Simulation summary

Sc2ZnSnO6 (#146), substitutional N on the O site (site 2 of 2), 16.7% N-doped
functional: r2SCAN meta-GGA
total spin magnetic moment of the cell: 1 μ_B
largest atomic spin magnetic moment: 0.557 μ_B

Sc3Al2N5 (#166), neutral Sc vacancy defect (site 2 of 2), 40-atom supercell
functional: DFT (PBE)
remark: doubtful: the moment doesn't fit the electron count, so bands are partly filled on this k-mesh
total spin magnetic moment of the cell: 1.519 μ_B
largest atomic spin magnetic moment: 0.209 μ_B

Sn3GeSi2N8 (#6), neutral N vacancy defect (site 3 of 8), 28-atom supercell
functional: DFT (PBE)
remark: doubtful: the moment doesn't fit the electron count, so bands are partly filled on this k-mesh
total spin magnetic moment of the cell: 0.838 μ_B
largest atomic spin magnetic moment: 0.153 μ_B

willemite-II silicon nitride, neutral N vacancy defect, 28-atom supercell
functional: DFT (PBEsol)
total spin magnetic moment of the cell: 1 μ_B
largest atomic spin magnetic moment: 0.098 μ_B

MgB2TiO6 (#148), substitutional Bi on the Ti site, 1 out of 4
functional: DFT (PBEsol)
total spin magnetic moment of the cell: 1 μ_B
largest atomic spin magnetic moment: 0.194 μ_B

ZnS (R3m), Ag substituting for Zn (site 3 of 4), 1 in 16
functional: DFT (PBEsol)
remark: doubtful: the moment doesn't fit the electron count, so bands are partly filled on this k-mesh
total spin magnetic moment of the cell: 0.556 μ_B
largest atomic spin magnetic moment: 0.102 μ_B

GeTi3O8 (#21), substitutional N on the O site (site 1 of 3), 12.5% N-doped
functional: PBE0
total spin magnetic moment of the cell: 1 μ_B
largest atomic spin magnetic moment: 0.549 μ_B

Na2MoO4 (I41/amd), N substituting for O, 1 in 16
functional: DFT (PBEsol)
total spin magnetic moment of the cell: 1 μ_B
largest atomic spin magnetic moment: 0.496 μ_B

Mg3ZnO4 (#221), substitutional Al on the Zn site, 1 out of 4
functional: r2SCAN meta-GGA
remark: doubtful
total spin magnetic moment of the cell: 0.344 μ_B
largest atomic spin magnetic moment: 0.041 μ_B

zircon-type lutetium orthovanadate, neutral Lu vacancy defect, 36-atom supercell
functional: DFT (PBE)
total spin magnetic moment of the cell: 3 μ_B
largest atomic spin magnetic moment: 0.263 μ_B

HfZrN2Cl2 (R3m), neutral Zr interstitial, 24-atom cell
functional: DFT-LDA
total spin magnetic moment of the cell: 1.944 μ_B
largest atomic spin magnetic moment: 1.216 μ_B

Al3GaN4 (Pm-3m), S substituting for N (next to 6 Al), 1 in 16
functional: DFT-LDA
remark: doubtful
total spin magnetic moment of the cell: 0.005 μ_B
largest atomic spin magnetic moment: 0.000 μ_B